Simulation summary

| Compound | Symmetry | System | Method | Result |
|---|---|---|---|---|
| ordered Zn₀.₂Cd₀.₈S₀.₂Se₀.₄Te₀.₄ | Cm | - | PET-OMat-S (machine-learned potential) | shear modulus (Hill average) 16.59 GPa; Young's modulus (Hill average) 44.08 GPa; highest zone-centre vibration of the computed cell 264.9 cm⁻¹; energy of mixing from Zn5SSe2Te2 and Cd5SSe2Te2 in the Cm structure 7.920 meV/atom; Poisson's ratio (Hill average) 0.328; longitudinal speed of sound in a polycrystal 3.497 km/s |
| ordered AlP₀.₈As₀.₂(100) | I4̄ | 8.7 Å thick layer | PBE+D3(BJ) | computed band gap 0.58 eV |
| ordered Sc₀.₈Al₀.₂N(100) | C2/m | 9.0 Å thick layer | r2SCAN | work function 3.26 eV |
| ordered W₀.₇₅Mo₀.₂₅S₁.₇₅Te₀.₂₅ | Cm | two-dimensional (2D) nanosheet, thickness 1 layer | PET-OMAD-S+D3(BJ) (machine-learned potential) | cleavage energy 0.87 J/m² |